Calculated properties

Crystal; Space group; Case; Functional; Remark; Result
trigonal ordered WS0.75Se1.25; P3m1; ε_biax = +2.4% in the (0001) plane, all other strains zero; HSE06+D3(BJ); -; calculated smallest direct gap 0.798 eV
rhombohedral PdAl; R-3m; -; LAK; -; volume 15 Å³ per atom
monoclinic Ba2SrCdS4; P2/m; -; HSE; -; calculated band gap 2.8 eV
hexagonal CsAlSi; P-6m2; -; optB88-vdW; doubtful: the gap is so narrow that the bands may be inverted; electron effective mass 0.26 electron masses
CaPdRhGe2; I-4m2; -; PET-OMat-S (machine-learned potential); -; "shear modulus (Hill average) 32.14 GPa; Young's modulus (Hill average) 86.01 GPa; elastic constant C11 124.3 GPa; elastic constant C12 53.06 GPa; elastic constant C13 78.34 GPa; elastic constant C33 141.4 GPa"
tetragonal MgInAlSe4; I-4; -; mTASK; doubtful; hole mass (harmonic mean over directions) 1.602 m_e
orthorhombic Cu2PbSe2Te; Imm2; -; HSE; -; calculated band gap 0.0 eV
monoclinic Na2YSbTe4; P2/m; -; GGA-PBEsol; doubtful; electron effective mass 0.18 electron masses